First-principles data

formula & space group & case & functional & remark & result \\
\hline
wurtzite GaN & P63mc & Cu on Ga's site, net spin 3 μB at charge +1 and 2 μB at charge 0 & r²SCAN & such values missed their lab check & FWHM at 0 K of the luminescence from electron capture by a centre of charge +1 0.32 eV \\
β-ZrF4 (100) surface & - & top Zr atom (originally bonded to 6 F) carrying 3 hfac (the surface has 3 F fewer), 1.54 nm² cell & r2SCAN+rVV10 & a state may be metastable; crowded by its periodic images & Bader charge of the Zr atom 2.93 e; total Bader charge on the ligands -2.02 e; outward displacement of the Zr atom 0.18 angstrom; shortest Zr–surface bond length 2.09 angstrom; no. of Zr-surface bonds left 5 \\
Al in place of one Si atom 1.5 Å below the Si-terminated CoSi2(111) surface & - & - & r2SCAN+rVV10 on rescaled rev-vdW-DF2 geometries & the same calculation in rev-vdW-DF2 missed its lab check on pure metals; the thin clean slab is slightly more stable with its upper planes slid & reaction energy ΔE for host + Al(s) → Al-substituted host + Si(s) 0.27 eV; E_seg (vs. equivalent site 6.1 Å deep, negative when this site is preferred) 0.02 eV \\
monoclinic HfO2 & P21/c & Na on Hf's site, net spin 3 μB at charge +2 and 2 μB at charge +1 & r²SCAN & the spin is unsure; the same atoms are lower as another defect; one charge would lose its carrier to a band; the host also self-traps holes; such energies were too low in their lab check & vertical valence-band-to-defect transition energy, initial charge +2 0.72 eV \\
gas-phase ion-pair formation e⁻ + TiCp2Cl → TiCpCl⁺ + Cp⁻ + e⁻ & - & - & ωB97M-V//ωB97X-D3(BJ) & not checked against measurements & thermochemical onset at 0 K 8.58 eV \\
amorphous Al2O3 with 7.2 OH per 100 Å² of surface & - & reaction C5H7O2* + H2 → Hacac + H* at a full inhibitor layer of acetylacetone (enol) (bound by Hacac + OH* → C5H7O2* + H2O; 3.6 per nm²), 1.11 nm² cell, gas at 10 Pa & transition-state theory on r2SCAN+rVV10 & this method missed its lab check on layers' densities and losses; one patch of a glass that a learned potential made; the loss may only thin the layer; the slab has a lower form & log10 of net reaction events per site per second at 150 °C, disregarding competing reactions -18.4; log10 of net reaction events per site per second at 250 °C, disregarding competing reactions -14.4; log10 of net reaction events per site per second at 350 °C, disregarding competing reactions -11.6; log10 of net reaction events per site per second at 450 °C, disregarding competing reactions -9.7 \\
aluminum nitride & - & aluminum-site lanthanum (LaAl), neutral & HSE & from a small supercell, whose images affect the defect strongly & lanthanum–nitrogen distance for the 3 closest nitrogen neighbors 2.24 angstrom; force constant k of the La–N stretch (3 nearest N atoms) 10.7 eV/Å²; d(La–N) for the 4th nearest N atom 2.32 angstrom; bond-stretching force constant k between La and its 4th closest N atom 7.7 eV/Å² \\
polar o-ZrO2 with 3.12% of the cations replaced by Ca and 1.56% of the O sites left vacant as compensation & - & clamped to the polar phase's (111) plane at -1% biaxial strain, in its own lowest orientation, one quasi-random Zr31CaO63 cell & DFT-LDA & not checked against measurements & energy referenced to the polar Pca21 film 0.0 meV per formula unit \\
rhodium & Fm-3m & interstitial carbon diffusion & r2SCAN+rVV10 on rescaled r2SCAN geometries & the same calculation in r2SCAN missed its lab check on diffusivities & 3D migration energy barrier Em without zero-point correction 1.68 eV; 3D diffusion barrier with r2SCAN zero-point correction 1.67 eV \\
gaseous Rh(dmae)2⁻ & - & singlet, anion of: bis(2-dimethylaminoethoxo)rhodium & ωB97X-D3(BJ) & - & ZPE 7.865 eV \\
bare Cu(111) & - & reaction Ru(EtCp)2 → C14H17Ru* + H* (by C-H scission; Ru(EtCp)2 = bis(ethylcyclopentadienyl)ruthenium) at a full inhibitor layer of iodoethane (bound by EtI → C2H5* + I*; 2.7 per nm²), 1.48 nm² cell, gas at 10 Pa & transition-state theory on rev-vdW-DF2//r2SCAN+rVV10 & not checked against measurements; with estimated vibrations & activation energy for reaction out of the adsorbed state from the Arrhenius equation at 250 °C 1.70 eV; log10 of the rate constant from the adsorbed state in s⁻¹ at 250 °C -2.5; log10(k_rev/s⁻¹) at 250 °C 10.5; log10 of the reaction probability at 250 °C -15.6 \\
one N dopant at a first-layer Mo lattice site of the Mo(100) slab & - & N relaxes off the site & RPBE on rescaled rev-vdW-DF2 geometries & the same calculation in rev-vdW-DF2 missed its lab check on pure metals; metastable, as the impurity lies lower away from the site & ΔE_sub (N from NH3(g) − 3/2 H2(g), Mo to Mo(s)) 0.00 eV; E_seg (vs. equivalent site 4.6 Å deep, negative when this site is preferred) -2.76 eV \\